| Compound | Space group | System | Method | Remark | Result |
|---|---|---|---|---|---|
| α-quartz silicon(IV) oxide | P3_221, #154 | Zr(Si) | DFT-HSE06 | - | acceptor level (0/-) above Ev 7.50 eV; acceptor level (0/-) below Ec 0.28 eV |
| cubic Tm2Ti2O7 (thulium dititanate) | Fd-3m, #227 | Tm(i) | r2SCAN with HSE06 band edges | further charges may be stable; 4f levels left out | transition level (3+/+) above Ev 3.60 eV; transition level (3+/+) below Ec 0.81 eV |
| trigonal Al2Mg2S5 | P-3m1, #164 | Al(S), crystallographic site 2d, x/a = 1/3, y/b = 2/3, z/c = 0.39 | r2SCAN+rVV10 with HSE06 band edges | further charges may be stable | transition level (+/-) above Ev 1.82 eV; transition level (+/-) below Ec 1.12 eV; transition level (-/3-) above Ev 2.44 eV; transition level (-/3-) below Ec 0.49 eV |
| orthorhombic Al2Sb6Sr5 | Pnma, #62 | C(Sb), 8d site (0.17, 0.56, 0.17) | r2SCAN+rVV10 with HSE06 band edges | - | acceptor level (0/-) above Ev 0.02 eV; acceptor level (0/-) below Ec 1.27 eV |
| triclinic ordered Hf0.875Ti0.125O2 | P1, #1 | Al(Hf), at (0.01, 0.52, 0.06), Wyckoff 1a | DFT-HSE06 | - | transition level (+/-) above Ev 1.14 eV; transition level (+/-) below Ec 3.60 eV |
| orthorhombic NaO8Ta3 | Ibam, #72 | Mn(Ta), 8j site at (0.24, 0.26, 0) | r2SCAN with HSE06 band edges | - | donor level (+/0) above Ev 0.80 eV; donor level (+/0) below Ec 3.44 eV; acceptor level (0/-) above Ev 1.22 eV; acceptor level (0/-) below Ec 3.02 eV; double acceptor level (-/2-) above Ev 2.54 eV; double acceptor level (-/2-) below Ec 1.69 eV |
| cubic ordered In0.75Al0.25Sb | P-43m, #215 | Sb(i) | r2SCAN+rVV10 with HSE06 band edges | - | donor level (+/0) above Ev 0.48 eV; donor level (+/0) below Ec 0.35 eV; acceptor level (0/-) above Ev 0.79 eV; acceptor level (0/-) below Ec 0.04 eV |
| tetragonal O8SiZr3 | I-42m, #121 | Ni(Zr), 4d position, fractional coordinates 0, 0.5, 0.25 | r2SCAN with HSE06 band edges | - | double acceptor level (-/2-) above Ev 2.06 eV; double acceptor level (-/2-) below Ec 3.59 eV; triple acceptor level (2-/3-) above Ev 5.36 eV; triple acceptor level (2-/3-) below Ec 0.29 eV |
| α-Al2O3 | R-3c | Ge on Al's site next to Zr on Al's site | PBE0 | some electrons of Ge_Al–Zr_Al(-3) may be the host's own; some electrons of Ge_Al–Zr_Al(-4) may be the host's own; Ge_Al–Zr_Al(-4) may not be converged; the host may rearrange around Ge_Al–Zr_Al(-4) | transition level (3-/4-) above Ev 8.42 eV |
| triclinic In2SeTe3Zn | P1, #1 | Fe(Zn) | r2SCAN+rVV10 with HSE06 band edges | further charges may be stable | donor level (+/0) above Ev 0.30 eV; donor level (+/0) below Ec 1.34 eV; acceptor level (0/-) above Ev 1.38 eV; acceptor level (0/-) below Ec 0.26 eV |
| B1 lead monotelluride | - | La(Pb) | DFT-HSE06 | further charges may be stable | donor level (+/0) above Ev 1.15 eV; donor level (+/0) below Ec 0.00 eV |
| MgHg3Te4 | P-43m | Te vacancy | DFT-HSE06 | further charges may be stable | transition level (2+/0) above Ev 0.68 eV; transition level (2+/0) below Ec 0.09 eV |
| zinc-blende ZnS | - | S(Zn) | r2SCAN with HSE06 band edges | - | double acceptor level (-/2-) above Ev 2.43 eV; double acceptor level (-/2-) below Ec 0.94 eV |
| triclinic Bi7O18Ta3 | P1, #1 | F(O), at (0.32, 0.47, 0.93), Wyckoff 1a | r2SCAN with HSE06 band edges | - | donor level (+/0) above Ev 3.10 eV; donor level (+/0) below Ec 0.56 eV |
| monoclinic Cu2Se3Si | Cc, #9 | Pm(Cu), at (0, 0.09, 0), Wyckoff 4a | r2SCAN with HSE06 band edges | further charges may be stable; 4f levels left out | transition level (2+/0) above Ev 0.81 eV; transition level (2+/0) below Ec 0.58 eV |
| SrZr4(AsO4)6 | R-3 | Al on Zr's site, site 6c at 0 0 0.15 | DFT-HSE06 | further charges may be stable | donor level (+/0) above Ev 0.76 eV; donor level (+/0) below Ec 5.65 eV; acceptor level (0/-) above Ev 0.99 eV; acceptor level (0/-) below Ec 5.42 eV |